* clean Au(111), ordered monolayer of the carboxylic acid C12H22O2 (R-COOH → RCOO* + ½ H2, R = undec-10-enyl), coverage 3.92 molecules nm⁻², 2 per surface cell: optB88-vdW on rev-vdW-DF2 geometries (remark: not checked against measurements; without the herringbone reconstruction) reaction energy per molecule (from the uncoated surface and the gas, negative if favourable) -0.97 eV
* bare Ag(111), ordered monolayer of the thiol C11H22S (R-SH → RS* + ½ H2, R = undec-10-enyl), 4.63 molecules per nm², 1 per cell: r2SCAN+rVV10 on rev-vdW-DF2 geometries (remark: not checked against measurements; without the metal adatoms that real thiolates bind) reaction energy per molecule (from the uncoated surface and the gas, negative if favourable) -1.70 eV
* bare Ir(111), ordered monolayer of the amine C10H6F17N (R-NH2 → RNH2*, R = 1H,1H,2H,2H-perfluorodecyl), 2.62 molecules per nm², 1 per cell: r2SCAN+rVV10 on rev-vdW-DF2 geometries (remark: not checked against measurements; a thicker slab probably binds a little more strongly) reaction energy per molecule (from the uncoated surface and the gas, negative if favourable) -2.35 eV
* clean W(110), ordered monolayer of the amine C6H7N (R-NH2 → RNH2*, R = phenyl), coverage 3.54 molecules nm⁻², 1 per surface cell: BEEF-vdW on rev-vdW-DF2 geometries (remark: not checked against measurements; a ring has leant over, and binds through its carbons) reaction energy per molecule (from the uncoated surface and the gas, negative if favourable) -0.63 eV